Simulation summary

gaseous Co(C2H5)I(CO)2(NO); ωB97M-V//ωB97X-D3(BJ) (remark: spin-contaminated); spin-splitting energy E(S = 1) − E(S = 0): 26.4 kJ mol⁻¹
gaseous [MoMe5]2; r²SCAN-D4//PBE0-D3(BJ) (remark: a ground state's spin is unsure); E(S = 1) − E(S = 0): 0.1 kJ mol⁻¹
gaseous LaBr; PBE0-D3(BJ) (remark: a ground state's spin is unsure); E(S = 1) − E(S = 0): -1.9 kJ mol⁻¹
gaseous RhH(acac)(NH2), acac: acetylacetonate; PW6B95-D3(BJ)//ωB97X-D3(BJ); spin-splitting energy E(S = 1) − E(S = 0): 29.7 kJ mol⁻¹
gaseous [V(NHMe)4]2; ωB97M-V//PBE0-D3(BJ) (remark: spin-contaminated; a ground state's spin is unsure); E(S = 1) − E(S = 0): 0.5 kJ mol⁻¹
gaseous Ir(CH3O)Cl2; r²SCAN-D4//ωB97X-D3(BJ) (remark: a ground state's spin is unsure; strong spin-orbit coupling is left out); spin-splitting energy E(S = 1) − E(S = 0): -3.1 kJ mol⁻¹
gaseous Ni(SiH2Cl)Cl; PBE0-D3(BJ)//ωB97X-D3(BJ) (remark: a species has a lower, rearranged form); spin-splitting energy E(S = 1) − E(S = 0): 15.5 kJ mol⁻¹
gaseous Ru(dmp)2, dmp: 3-dimethylaminopropyl; ωB97M(2)//PBE0-D3(BJ); E(S = 1) − E(S = 0): 65.8 kJ mol⁻¹